Calculated properties

Al₃In₂As₅ (space group Cm), S_As center (site 2 of 3), on 1 of 15 sublattice sites by PBEsol -> length of lattice vector a 7.133 Å, lattice parameter b 20.73 Å, c 4.102 Å, mean dopant–neighbour distance over the 4 closest atoms 2.551 Å, volume change per atom -0.044 %
Pb₄TeSe₃ (space group Pm3̄m) by LDA (remark: doubtful: it includes the strain energy of another functional's geometry) -> alloy formation enthalpy from the Fm3̄m parent compounds PbSe and PbTe 27.48 meV/atom
IrAl3 (space group P63/mmc), Zn substituting for Al (3-fold site), 4.17% Zn by LAK -> density of states within about 0.4 eV of the Fermi energy 0.155 states/eV per atom
CrTaO4 (space group Cmmm), (100) surface, 9.8 Å film by PBE -> magnetic moment per atom 0.5 μB/atom
rhombohedral InSe, free-standing 2D crystal, thickness of 2 layers by r2SCAN+D4 -> direction-averaged hole mass m_h (harmonic mean) 1.844 m₀
Si₆Ge₅Sn (space group P1), O_Ge center (next to 3 Ge and 1 Si), on 1 of 10 sublattice sites by PBE -> length of lattice vector a 3.991 Å, lattice parameter b 7.021 Å, c 10.38 Å, mean dopant–neighbour distance over the 4 closest atoms 2.527 Å, volume change per atom -0.773 %
Si₃Ge₂Sn (space group Cm) by rSCAN (remark: doubtful: the gap is so narrow that the bands may be inverted) -> direction-averaged hole mass m_h (harmonic mean) 0.135 m₀
rock-salt MgS, (110) face, slab thickness = 11.0 Å by PBE+D3(BJ) -> IP 5.3 eV
SnSi₂Ge₃ (space group P3m1), neutral Sn_Si center (site 1 of 2), 24-atom simulation cell, with respect to the elemental phases by LDA+SOC (remark: doubtful: it includes the strain energy of another functional's geometry) -> energy of formation 0.0 eV
GeSi₉ (space group R3m) by PBEsol -> length of lattice vector a 3.858 Å, c 47.22 Å
CdCu₂La₂ (space group Cmmm) by SevenNet-l3i5 (machine-learned potential) -> G_H 13.43 GPa, Young's modulus (Voigt–Reuss–Hill average) 37.09 GPa
W₃TaSe₈ (space group P6̄m2), neutral V_Se center (site 2 of 4), 36-site supercell by rev-vdW-DF2 -> density of states within about 0.4 eV of the Fermi energy 0.220 states/eV per atom